Task: estimate the rev-vdW-DF2 result for the band of the Hf-N stretch of NH2 bonded to Hf and N (mixed with the skeletal bend at NH bonded to Hf and N; one mode per cell) at the reacting site after the step O-HfCl3* + N2H4 → O-HfCl2(NHNH2)* + HCl (earlier: HfCl4 binds at O-H and loses Cl as HCl) on Q³ α-cristobalite SiO2(101) surface (4.9 SiOH nm⁻²) (1.6 nm² cell) (remark: not checked against measurements; the product may have lower forms; less sure, as it couples to atoms that were held).
Answer: IR intensity per cell from the dynamic dipole normal to the surface 12 km/mol

Q: What does r²SCAN+rVV10 give for the band of the bend of SiH bonded to three Si (4 modes per cell) at the reacting site before the step SiH2Cl2(g) → SiHCl2* + H* (at two neighbouring top atoms (bare Si and bare Si)) on Si(111) slab with H atoms on the remaining surface sites (1.2 nm² cell) (remark: not checked against measurements; this method's intensities are noisy on Si and Ge, and weak ones by twofold or more)?
A: The IR intensity per cell from the dynamic dipole normal to the surface is 0.3 km/mol.

Task: estimate the GGA-PBEsol result for the band of the antisymmetric Si-N stretch of NH bonded to two Si (mixed with the bend of NH bonded to two Si; one mode per cell) at the reacting site after the step N-H* + MoF6 → N-MoF5* + HF on β-Si3N4(0001) functionalized with NH2 at 6.0/nm² and NH at 6.0/nm² (1.5 nm² cell) (remark: not checked against measurements; the product may have lower forms; less sure, as it couples to atoms that were held; rough, from few k-points).
Answer: integrated IR absorption intensity per cell, summed over both in-plane polarisations 370 km/mol